First-principles data

PBEsol run on (001)-oriented monoclinic MgAgCl3 surface [P2_1/m, monoclinic], 17.7 Å thick film finished: conduction band minimum below the vacuum level = 4.02 eV
MS-B86bl run on ScHf2NiCu2Al3 [Amm2], neutral Sc vacancy, 36-atom cell, from the pure elements (remark: doubtful: it includes the strain energy of another functional's geometry) finished: ΔEf = 3.76 eV
PBEsol run on (10-10)-oriented hexagonal Y3Ag3Si2Ge surface [P-62m, hexagonal], 6.0 Å thick film finished: specific surface energy = 1.66 J/m2
HSE06 run on (101)-oriented tetragonal Sr5CaZn4 surface [P4/mmm, tetragonal], 11.3 Å thick film (remark: doubtful: it includes the strain energy of another functional's geometry) finished: specific surface energy = 0.62 J/m2
N12 run on (10-10)-oriented rhombohedral Pt3Cu surface [R-3m, rhombohedral], 3.9 Å thick film finished: work function = 5.24 eV
PBEsol run on SiGe [Imm2], S substituting for Ge (next to 4 Si), 1 in 16 (remark: doubtful) finished: substitution energy = 0.97 eV
GW (G₀W₀@r²SCAN) run on monoclinic Ga8TeSe3S4 [Pm, monoclinic], neutral Te antisite on the Se site (Te(Se)) (site 2 of 3), 32-atom simulation cell finished: calculated width of the largest electronic gap close to EF = 1.975 eV, calculated E_LUMO − E_HOMO = 1.975 eV
r2SCAN run on trigonal La6RhSb2 [P31m, trigonal], neutral interstitial N (N(i)), 27-atom simulation cell finished: largest displacement magnitude among host-lattice atoms = 0.841 angstrom